DFT results

| Compound | Case | Theory | Remark | Result |
|---|---|---|---|---|
| 2×2 Al-adatom reconstruction of clean AlN(0001) | reaction H2O(g) → OH* + H* (dissociative adsorption; OH goes to the Al rest atom and H to the Al adatom) at an adatom and the nearest rest atom (bare Al and bare Al), 1.00 nm² supercell | r2SCAN+rVV10 | - | change in zero-point energy from the adsorbed initial state to the transition state -0.15 eV; ZPE contribution to the barrier height measured from the separated reactants -0.07 eV; ZPE correction to E_ads (before reaction) 0.08 eV; zero-point correction to the reaction energy (from the separated reactants to the product) 0.00 eV |
| Cl-covered Si(001)-2×1 with rebonded SB steps | reaction GeH2(g) + Cl* → GeH2Cl* (insertion in a surface bond) at a surface Si atom that is rebonded to a step, 4.73 nm² cell | r2SCAN+rVV10 | - | change in activation energy on including ZPE, with the adsorbed state as the initial state -0.02 eV; zero-point vibrational energy (ZPVE) correction to the TS energy, relative to the separated reactants 0.11 eV; ΔZPE_ads before reaction 0.13 eV; ZPE(product) − ZPE(separated reactants) 0.15 eV |
| α-cristobalite SiO2(101) with 4.9 single silanols per nm² | reaction O-Hf(NEtMe)(OH)2* + H2O → O-Hf(OH)3* + HNEtMe (co-reactant's ligand exchange; following O-H* + Hf(NEtMe)4 → O-Hf(NEtMe)3* + HNEtMe and then O-Hf(NEtMe)3* + H2O → O-Hf(NEtMe)2(OH)* + HNEtMe and then O-Hf(NEtMe)2(OH)* + H2O → O-Hf(NEtMe)(OH)2* + HNEtMe; the grafted Hf is bonded to one O and one OH of the surface), 1.63 nm² cell | r2SCAN+rVV10 | - | change in activation energy on including ZPE, with the adsorbed state as the initial state -0.08 eV; zero-point vibrational energy (ZPVE) correction to the TS energy, relative to the separated reactants 0.01 eV; ΔZPE_ads before reaction 0.10 eV; ZPE correction to the reaction energy, separated reactants → separated products 0.07 eV |
| RuAl(110) with 1.0 Cl per nm² on its terrace | etch step *AlCl + *Cl → AlCl2(g) (the Al is an adatom, and takes Cl from the terrace), 1.00 nm² cell | r2SCAN+rVV10 | r2SCAN+rVV10's magnetism here may be an artefact | zero-point correction to the activation barrier -0.01 eV |
| amorphous HfF4 | ligand transfer F* + SiCl2(CH3)2 → Cl* + SiFCl(CH3)2, which hands Cl to a top Hf atom (originally bonded to 6 F), 1.39 nm² surface cell | r2SCAN+rVV10 | one site of one small amorphous model | ZPE(TS) − ZPE(adsorbed state) -0.01 eV; ZPE correction to ETS (referenced to separated reactants) 0.03 eV; zero-point energy correction to the pre-reaction adsorption energy 0.04 eV; ZPE correction to the reaction energy (separated reactants → separated products) 0.01 eV |
| Cu(111) with a terrace Cl density of 4.6 per nm² | etch step *CuCl + *Cl → CuCl2(g) (the Cu is an adatom, and takes Cl from the terrace), 0.88 nm² surface cell | r2SCAN+rVV10 | - | zero-point correction to the activation barrier -0.01 eV |
| clean Si(001)-2x1 | reaction SiH3CH3(g) → SiH2CH3* + H* (dissociative adsorption) at the two atoms of one dimer (bare Ge and bare Ge), 2.36 nm² surface cell | r2SCAN+rVV10 | - | change in activation energy on including ZPE, with the adsorbed state as the initial state -0.04 eV; zero-point vibrational energy (ZPVE) correction to the TS energy, relative to the separated reactants -0.02 eV; ΔZPE_ads before reaction 0.02 eV; ZPE(product) − ZPE(separated reactants) 0.03 eV |
| F/NH-terminated a-Si3N4 (4.3 F/nm², 4.3 NH/nm²) | etch step (*N)SiF3 + H2O(g) → *NH + SiF3(OH)(g) (H2O breaking the last Si-N back bond; once the site has reacted with 2 HF), Si site with initial Si-F bond lengths of 1.57, 1.57 and 1.58 Å and Si-N of 1.68 Å, cleavage of the 1.68 Å bond, 1.16 nm² surface cell | r2SCAN+rVV10 | one patch of a glass that a learned potential made; one site of one small amorphous model; the reference surface relaxed to a lower form; the surface is metastable, as it has a lower form | ΔE_ZPE, adsorbed reactant to TS -0.09 eV; zero-point vibrational energy (ZPVE) contribution to the transition state energy relative to isolated reactants 0.00 eV; ZPE correction to E_ads (before reaction) 0.09 eV |
| otherwise H-covered 4H-SiC(0001) with bilayer steps | reaction C2H2(g) → C2H2* (addition to dangling bonds; one C atom bonds to the bare site) at a bare C atom at a step's edge, a neighbouring C bears H, 2.62 nm² cell | r2SCAN+rVV10 | - | change in activation energy on including ZPE, with the adsorbed state as the initial state -0.01 eV; zero-point vibrational energy (ZPVE) correction to the TS energy, relative to the separated reactants 0.01 eV; ΔZPE_ads before reaction 0.02 eV; ZPE(product) − ZPE(separated reactants) 0.10 eV |
| bare Rh(111) | reaction Co(C5H5)(CO)* → Co(C5H5)* + CO* (further dissociation; following CoCp(CO)2 → Co(C5H5)(CO)* + CO*; the grafted Co is bonded to three Rh of the surface), 0.99 nm² cell | r2SCAN+rVV10 | r2SCAN+rVV10's magnetism here may be an artefact | zero-point correction to the activation barrier -0.02 eV; ZPE correction to the reaction energy -0.03 eV |
| otherwise clean Ge(001)-2×1 with an in-plane strain of −1.5% | reaction Cl* + H* → HCl(g) (recombinative desorption) at neighbouring atoms of two dimers in one row (Ge-Cl and Ge-H), 2.48 nm² surface cell | r2SCAN+rVV10 | - | zero-point correction to the activation barrier -0.06 eV; ZPE(separated products) − ZPE(initial state) -0.05 eV |
| clean SrO-terminated (001) surface of tetragonal SrTiO3 | etch step SF4(g) → F (on 2 Sr) + F (on 3 Sr and 1 Ti) + SF2 (on 2 O and 2 Sr) (SF4 breaking its S-F bond), 1.21 nm² surface cell | r2SCAN+rVV10 | the path starts from an adduct; the saddle covers only a later part of the step | ZPE correction to the activation energy (from the start of the reaction path) -0.01 eV |
| hydroxylated m-HfO2(-111), OH_t = 2.3 nm⁻² and OH_br = 2.3 nm⁻² (t = terminal, br = bridging) | reaction O-H* + Hf(MeCp)2Me(OMe) → O-Hf(MeCp)2Me* + MeOH (first ligand exchange), 1.31 nm² surface cell | r2SCAN+rVV10 | - | change in activation energy on including ZPE, with the adsorbed state as the initial state -0.05 eV; zero-point vibrational energy (ZPVE) correction to the TS energy, relative to the separated reactants 0.00 eV; ΔZPE_ads before reaction 0.05 eV; ZPE correction to the reaction energy, separated reactants → separated products -0.03 eV |
| hydroxylated MgO(111), with 13.1 bridging OH per nm² | reaction O-H* + MoO2Cl2 → O-MoO2Cl* + HCl (first ligand exchange), 0.91 nm² cell | r2SCAN+rVV10 | - | change in activation energy on including ZPE, with the adsorbed state as the initial state -0.11 eV; zero-point vibrational energy (ZPVE) correction to the TS energy, relative to the separated reactants -0.05 eV; ΔZPE_ads before reaction 0.05 eV; ZPE correction to the reaction energy, separated reactants → separated products -0.10 eV |
| bare amorphous InGaZnO4 | reaction Hf(NMe2)3* → Hf(NMe2)2* + NMe2* (further dissociation; following Hf(NMe2)4 → Hf(NMe2)3* + NMe2*; the grafted Hf is bonded to two O of the surface), 1.16 nm² surface cell | r2SCAN+rVV10 | one patch of a glass that a learned potential made; other bonds change too | zero-point correction to the activation barrier (from an intermediate) -0.01 eV |
| clean Mo(110) | reaction N2H4 → NH2* + NH2* (dissociative adsorption), 1.12 nm² surface cell | r2SCAN+rVV10 | - | change in activation energy on including ZPE, with the adsorbed state as the initial state -0.12 eV; zero-point vibrational energy (ZPVE) correction to the TS energy, relative to the separated reactants -0.04 eV; ΔZPE_ads before reaction 0.08 eV; ZPE(product) − ZPE(separated reactants) -0.04 eV |